Relaxed structures from a DFT study of the etch step *GaF + HF(g) → *GaF-F + H (on 1 Sb), where F is shared with Ga (HF splitting its H-F bond; once the site has reacted with 1 HF) on bare GaSb(110)

They can include metastable forms, forms that only their symmetry keeps from distorting, and reference structures, such as a clean host or a free molecule. Many lattices were held, and may come from another functional. Learned potentials proposed many of the starting structures, and made any amorphous part.

A slab (2 F, 30 Ga, 2 H and 30 Sb atoms), relaxed in r2SCAN+rVV10 with the first 24 atoms held:
64
Lattice="12.9496 0 0 0 12.209 0 0 0 25" pbc="T T F"
Sb 2.157 4.775 6.002
Sb 6.475 4.777 6
Sb 10.793 4.775 6.002
Sb 2.159 10.876 6
Sb 6.475 10.875 6.001
Sb 10.791 10.876 6
Ga 0 3.484 6.759
Ga 4.317 3.487 6.758
Ga 8.633 3.487 6.758
Ga 0 9.585 6.756
Ga 4.316 9.586 6.758
Ga 8.633 9.586 6.758
Sb 0 1.48 8.437
Sb 4.318 1.482 8.436
Sb 8.632 1.482 8.436
Ga 2.156 6.043 8.356
Ga 6.475 6.041 8.355
Ga 10.794 6.043 8.356
Sb 0 7.59 8.443
Sb 4.316 7.584 8.438
Sb 8.634 7.584 8.438
Ga 2.16 12.147 8.351
Ga 6.475 12.145 8.352
Ga 10.789 12.147 8.351
Ga 4.31 3.046 10.576
Ga 8.645 3.025 10.595
Ga 12.942 3.011 10.603
Sb 2.144 4.568 10.569
Sb 6.484 4.562 10.593
Sb 10.796 4.575 10.6
Ga 8.637 9.135 10.604
Ga 4.331 9.156 10.578
Ga 12.914 9.152 10.575
Sb 2.141 10.657 10.568
Sb 6.485 10.703 10.604
Sb 10.779 10.712 10.603
Sb 4.274 1.417 12.659
Ga 2.162 6.097 12.734
Sb 4.343 7.587 12.707
Sb 12.932 7.593 12.704
Sb 0.023 1.513 12.775
Sb 8.639 1.493 12.77
Ga 6.487 6.019 12.823
Sb 8.652 7.562 12.764
Ga 2.116 12.078 12.812
Ga 10.812 6.003 12.865
Ga 6.481 12.142 12.874
Ga 10.813 12.162 12.86
Ga 4.314 9.561 14.419
Ga 8.644 9.589 14.429
Ga 12.944 9.562 14.419
Ga 8.755 3.489 14.46
Ga 3.633 3.021 14.608
Ga 0.097 3.382 14.656
H 5.467 3.468 14.85
Sb 2.124 5.031 15.132
Sb 6.605 4.806 15.228
Sb 10.873 4.773 15.248
Sb 2.153 10.84 15.188
Sb 6.469 10.855 15.211
Sb 10.802 10.872 15.205
F 3.067 1.875 16.019
H 1.733 1.935 16.19
F 0.717 2.051 16.223

A slab (2 F, 30 Ga, 2 H and 30 Sb atoms), relaxed in r2SCAN+rVV10 with the first 24 atoms held:
64
Lattice="12.9496 0 0 0 12.209 0 0 0 25" pbc="T T F"
Sb 2.157 4.775 6.002
Sb 6.475 4.777 6
Sb 10.793 4.775 6.002
Sb 2.159 10.876 6
Sb 6.475 10.875 6.001
Sb 10.791 10.876 6
Ga 0 3.484 6.759
Ga 4.317 3.487 6.758
Ga 8.633 3.487 6.758
Ga 0 9.585 6.756
Ga 4.316 9.586 6.758
Ga 8.633 9.586 6.758
Sb 0 1.48 8.437
Sb 4.318 1.482 8.436
Sb 8.632 1.482 8.436
Ga 2.156 6.043 8.356
Ga 6.475 6.041 8.355
Ga 10.794 6.043 8.356
Sb 0 7.59 8.443
Sb 4.316 7.584 8.438
Sb 8.634 7.584 8.438
Ga 2.16 12.147 8.351
Ga 6.475 12.145 8.352
Ga 10.789 12.147 8.351
Ga 4.31 3.048 10.583
Ga 8.641 3.034 10.587
Ga 12.941 3.024 10.597
Sb 2.148 4.571 10.601
Sb 6.483 4.579 10.572
Sb 10.793 4.58 10.602
Ga 12.937 9.095 10.626
Ga 4.297 9.152 10.579
Ga 8.663 9.178 10.555
Sb 2.124 10.664 10.57
Sb 6.475 10.679 10.591
Sb 10.813 10.709 10.6
Sb 4.288 1.409 12.661
Sb 8.596 1.513 12.75
Ga 6.54 6.203 12.67
Sb 4.293 7.592 12.716
Sb 8.719 7.65 12.704
Sb 12.935 1.49 12.765
Sb 0.02 7.53 12.793
Ga 2.117 12.109 12.8
Ga 6.476 12.124 12.842
Ga 2.182 5.962 12.884
Ga 10.796 5.989 12.881
Ga 10.76 12.168 12.851
H 5.512 3.859 14.118
Ga 4.311 9.583 14.415
Ga 8.639 9.617 14.428
Ga 12.944 9.578 14.435
Ga 12.935 3.457 14.506
Ga 8.571 3.402 14.582
Ga 4.052 2.972 14.739
Sb 6.528 5.025 15.018
Sb 2.154 10.883 15.178
Sb 6.463 10.868 15.204
Sb 10.798 10.894 15.205
Sb 2.171 4.722 15.287
Sb 10.764 4.735 15.257
F 7.521 2.035 16.127
H 6.534 2.075 16.127
F 5.081 2.191 16.095

A slab (2 F, 30 Ga, 2 H and 30 Sb atoms), relaxed in r2SCAN+rVV10 with the first 24 atoms held:
64
Lattice="12.9496 0 0 0 12.209 0 0 0 25" pbc="T T F"
Sb 2.157 4.775 6.002
Sb 6.475 4.777 6
Sb 10.793 4.775 6.002
Sb 2.159 10.876 6
Sb 6.475 10.875 6.001
Sb 10.791 10.876 6
Ga 0 3.484 6.759
Ga 4.317 3.487 6.758
Ga 8.633 3.487 6.758
Ga 0 9.585 6.756
Ga 4.316 9.586 6.758
Ga 8.633 9.586 6.758
Sb 0 1.48 8.437
Sb 4.318 1.482 8.436
Sb 8.632 1.482 8.436
Ga 2.156 6.043 8.356
Ga 6.475 6.041 8.355
Ga 10.794 6.043 8.356
Sb 0 7.59 8.443
Sb 4.316 7.584 8.438
Sb 8.634 7.584 8.438
Ga 2.16 12.147 8.351
Ga 6.475 12.145 8.352
Ga 10.789 12.147 8.351
Ga 4.294 3.013 10.638
Ga 8.633 3.031 10.601
Ga 12.931 3.021 10.577
Sb 2.144 4.555 10.558
Sb 6.467 4.57 10.6
Sb 10.794 4.578 10.604
Ga 12.926 9.114 10.597
Ga 4.334 9.173 10.555
Ga 8.657 9.153 10.593
Sb 2.134 10.637 10.553
Sb 6.486 10.715 10.591
Sb 10.803 10.703 10.598
Sb 4.382 7.555 12.64
Ga 6.387 0.09 12.747
Sb 0.005 1.527 12.734
Sb 8.743 7.533 12.719
Sb 0.055 7.559 12.738
Sb 4.152 1.521 12.834
Sb 8.622 1.528 12.798
Ga 2.234 6.016 12.761
Ga 6.565 6.026 12.845
Ga 2.096 12.082 12.756
Ga 10.789 12.198 12.815
Ga 10.895 5.941 12.915
H 5.623 3.436 14.338
Ga 4.05 9.432 14.397
Ga 8.884 9.483 14.426
Ga 0.023 9.555 14.425
Ga 8.76 3.54 14.497
Ga 0.239 3.358 14.66
Sb 6.459 10.535 14.774
Ga 3.26 2.704 15.109
Sb 6.493 4.692 15.142
Sb 2.193 5.073 15.195
Sb 2.115 10.928 15.224
Sb 10.868 10.939 15.214
Sb 10.945 4.688 15.291
F 1.446 1.998 15.609
H 6.467 11.576 16.124
F 4.213 1.894 16.376

A slab (2 F, 30 Ga, 2 H and 30 Sb atoms), relaxed in r2SCAN+rVV10 with the first 24 atoms held:
64
Lattice="12.9496 0 0 0 12.209 0 0 0 25" pbc="T T F"
Sb 2.157 4.775 6.002
Sb 6.475 4.777 6
Sb 10.793 4.775 6.002
Sb 2.159 10.876 6
Sb 6.475 10.875 6.001
Sb 10.791 10.876 6
Ga 0 3.484 6.759
Ga 4.317 3.487 6.758
Ga 8.633 3.487 6.758
Ga 0 9.585 6.756
Ga 4.316 9.586 6.758
Ga 8.633 9.586 6.758
Sb 0 1.48 8.437
Sb 4.318 1.482 8.436
Sb 8.632 1.482 8.436
Ga 2.156 6.043 8.356
Ga 6.475 6.041 8.355
Ga 10.794 6.043 8.356
Sb 0 7.59 8.443
Sb 4.316 7.584 8.438
Sb 8.634 7.584 8.438
Ga 2.16 12.147 8.351
Ga 6.475 12.145 8.352
Ga 10.789 12.147 8.351
Ga 4.311 3.044 10.577
Ga 8.645 3.03 10.592
Ga 12.942 3.024 10.595
Sb 2.149 4.571 10.57
Sb 6.482 4.565 10.595
Sb 10.794 4.58 10.601
Ga 8.637 9.134 10.605
Ga 4.331 9.158 10.576
Ga 12.915 9.155 10.574
Sb 2.142 10.661 10.569
Sb 6.486 10.704 10.604
Sb 10.779 10.712 10.603
Sb 4.276 1.428 12.668
Ga 2.162 6.096 12.738
Sb 4.341 7.59 12.706
Sb 12.933 7.595 12.703
Sb 0.021 1.524 12.767
Sb 8.64 1.494 12.766
Ga 6.484 6.021 12.827
Sb 8.651 7.562 12.765
Ga 2.114 12.096 12.805
Ga 10.814 6.005 12.869
Ga 6.48 12.145 12.873
Ga 10.816 12.166 12.858
Ga 4.306 9.572 14.41
Ga 8.639 9.591 14.427
Ga 12.943 9.569 14.412
Ga 8.759 3.49 14.454
Ga 3.64 3.033 14.62
Ga 0.105 3.383 14.656
H 5.466 3.483 14.871
Sb 2.124 5.039 15.139
Sb 6.617 4.815 15.232
Sb 10.877 4.768 15.25
Sb 2.148 10.852 15.18
Sb 6.464 10.857 15.208
Sb 10.799 10.874 15.202
F 3.084 1.885 16.034
H 1.749 1.936 16.189
F 0.732 2.045 16.208
